{"compound": "GaN", "system": "tin–calcium defect pair (Sn(Ga)–Ca(Ga)), charge +1, spin 1/2, about C1 symmetry, nucleus: Ga with 4 N at 1.93 to 1.95 Å, 4.65 Å from the atom with the most spin", "method": "PBEsol on HSE06 geometries", "net spin on the atom (in its Voronoi cell) [electrons]": 0.003}
{"compound": "monoclinic HfO2", "space_group": "P21/c", "system": "Ta on Hf's site next to interstitial H, charge -1, spin 1/2, about C1 symmetry, nucleus: Hf with 7 O at 2.06 to 2.23 Å, 3.95 Å from the atom with the most spin", "method": "HSE06 hybrid DFT", "net spin on the atom (in its Voronoi cell) [electrons]": 0.004, "net d spin on the atom (in its PAW sphere) [electrons]": 0.003}
{"compound": "GaP", "system": "vacancy–tellurium defect pair (Va(P)–Te(P)), charge +1, spin 1/2, about C1 symmetry, nucleus: Ga with 3 P at 2.36 to 2.44 Å and 1 Ga at 2.70 Å, 3.74 Å from the atom with the most spin", "method": "HSE06 hybrid DFT", "remark": "this charge is never the stable one", "net spin on the atom (in its Voronoi cell) [electrons]": 0.056, "net s spin on the atom (in its PAW sphere) [electrons]": 0.015, "net p spin on the atom (in its PAW sphere) [electrons]": 0.025, "net d spin on the atom (in its PAW sphere) [electrons]": 0.009}
{"compound": "tetragonal rutile SnO2", "system": "indium substituting for tin, charge +1, spin 1, about C2v symmetry, nucleus: Sn with 6 O at 2.06 to 2.07 Å, 3.73 Å from the atom with the most spin, mean of 2 alike", "method": "PBEsol on HSE06 geometries", "remark": "not a gapped ground state in this method", "net spin on the atom (in its Voronoi cell) [electrons]": -0.001}
{"compound": "cubic Y2O3", "system": "germanium substituting for yttrium, charge 0, spin 1/2, on the Y site with 6 O at a mean 2.28 Å, about C3 symmetry, nucleus: Y with 6 O at 2.24 to 2.35 Å, 3.79 Å from the atom with the most spin, mean of 3 alike", "method": "r2SCAN on HSE06 geometries", "remark": "this charge is never the stable one", "net spin on the atom (in its Voronoi cell) [electrons]": 0.006}
{"compound": "zinc-blende InP", "space_group": "F-43m", "system": "Mg on In's site next to P on In's site, charge 0, spin 1/2, about C1 symmetry, nucleus: In with 4 P at 2.54 to 2.61 Å, 6.43 Å from the atom with the most spin", "method": "PBEsol on HSE06 geometries", "net spin on the atom (in its Voronoi cell) [electrons]": 0.018}
{"compound": "HfSiO4", "space_group": "I41/amd", "system": "phosphorus–boron defect pair (P(Si)–B(Si)), charge +1, spin 1/2, about Cs symmetry, nucleus: Hf with 8 O at 2.09 to 2.36 Å, 2.36 Å from the atom with the most spin", "method": "r2SCAN on HSE06 geometries", "net spin on the atom (in its Voronoi cell) [electrons]": -0.010}
{"compound": "zinc-blende SiC", "system": "boron–boron defect pair (B(C)–B(C)), 3C polytype, charge +1, spin 1/2, about Cs symmetry, nucleus: Si with 3 C at 1.86 to 1.90 Å and 1 B at 2.14 Å, 2.14 Å from the atom with the most spin, mean of 2 alike", "method": "DD-PBE0 on HSE06 geometries", "remark": "probably depends on the cell's size", "net spin on the atom (in its Voronoi cell) [electrons]": 0.024}
{"compound": "rutile TiO2", "system": "silver substituting for titanium, charge -2, spin 1/2, about C2h symmetry, nucleus: Ti with 6 O at 1.81 to 2.03 Å, 2.95 Å from the atom with the most spin, mean of 2 alike", "method": "r2SCAN on HSE06 geometries", "net spin on the atom (in its Voronoi cell) [electrons]": -0.007}
{"compound": "Si", "system": "cobalt–gallium defect pair (Co(i)–Ga(Si)), charge 0, spin 1, about C3v symmetry, nucleus: Si with 4 Si at 2.35 to 2.36 Å, 4.49 Å from the atom with the most spin, mean of 6 alike", "method": "HSE06 hybrid DFT", "net spin on the atom (in its Voronoi cell) [electrons]": 0.006, "net s spin on the atom (in its PAW sphere) [electrons]": 0.001, "net p spin on the atom (in its PAW sphere) [electrons]": 0.002}
{"compound": "monoclinic ZrO2", "space_group": "P21/c", "system": "Al on Zr's site next to a vacancy of O, charge 0, spin 1/2, on the O site with 3 Zr at a mean 2.09 Å, about C1 symmetry, nucleus: Zr with 6 O at 2.04 to 2.26 Å, with the most spin", "method": "r2SCAN on HSE06 geometries", "net spin on the atom (in its Voronoi cell) [electrons]": 0.347}
{"compound": "beta-Si3N4", "system": "hafnium–boron defect pair (Hf(Si)–B(Si)), charge 0, spin 1/2, about Cs symmetry, nucleus: Si with 4 N at 1.69 to 1.76 Å, 1.76 Å from the atom with the most spin", "method": "PBEsol on HSE06 geometries", "net spin on the atom (in its Voronoi cell) [electrons]": 0.008}